DFT results

When Sn on the B site (SnB) in hexagonal BN is calculated with r2SCAN+rVV10, the distance between Sn and its nearest neighbor N in the +1 charge state is 1.91 Å, the off-center distance of the Sn dopant, charge state +1 is 1.23 Å, the distance between Sn and its nearest neighbor N in the 0 charge state is 1.98 Å, the off-center distance of the Sn dopant, charge state 0 is 1.02 Å, the distance between Sn and its nearest neighbor N in the -1 charge state is 2.06 Å and the off-center distance of the Sn dopant, charge state -1 is 0.83 Å.
When Sn on the Al site (SnAl) in ordered In0.125Al0.875N (space group Cm, No. 8) (ordered-alloy cell, site 2a, N coordination number 4, mean interatomic distance to these N atoms 1.91 Å) is calculated with r²SCAN (remark: this charge state isn't settled), the distance between Sn and its nearest neighbor N in the 0 charge state is 2.11 Å and the off-center distance of the Sn dopant, charge state 0 is 0.14 Å.
We ran HSE06 on Sn on the Si site (SnSi) in alpha-Si3N4 (at the 6c position, 4 × N at ⟨d⟩ = 1.74 Å) and found that its distance between Sn and its nearest neighbor N in the 0 charge state is 1.95 Å, its off-center distance of the Sn dopant, charge state 0 is 0.10 Å, its distance between Sn and its nearest neighbor N in the -2 charge state is 2.16 Å and its off-center distance of the Sn dopant, charge state -2 is 1.84 Å.
We ran HSE06 on Sn on the Al site (SnAl) in ordered Sc0.125Al0.875N (space group Cm, No. 8) (ordered-alloy cell, site 2a, N coordination number 4, mean interatomic distance to these N atoms 1.91 Å) and found that its distance between Sn and its nearest neighbor N in the +1 charge state is 2.01 Å, its off-center distance of the Sn dopant, charge state +1 is 0.03 Å, its distance between Sn and its nearest neighbor N in the -1 charge state is 2.11 Å, its off-center distance of the Sn dopant, charge state -1 is 0.24 Å, its distance between Sn and its nearest neighbor N in the -2 charge state is 2.27 Å and its off-center distance of the Sn dopant, charge state -2 is 0.26 Å.